Calculations on La3YO6 in No. 8 with DFT-LDA yield a mass density of 6.710 g/cm^3, an average distance from each atom to its closest neighbor of 2.310 Å, a cell parameter a of 13.46 Å, a cell parameter along the b axis of 3.833 Å, a c-axis length of 6.612 Å and a conventional unit-cell parameter β of 119.2 degrees. With r²SCAN+D3(BJ), we obtain for ordered GaTe0.5Se0.5 in No. 187 an average distance from each atom to its closest neighbor of 2.495 Å, a cell parameter a of 3.918 Å, a c-axis length of 33.04 Å and an average distance from the Ga site to its 4 nearest neighbors of 2.530 Å. With PBE+D3(BJ), we obtain for WReS2Te2 in No. 187 a volume of 20.8 Å^3/atom. With DFT (PBEsol), we obtain for Au4AgIn2Sn in No. 25 (-2.25% uniaxial strain parallel to [100]) a volume of 19.8 Å^3/atom.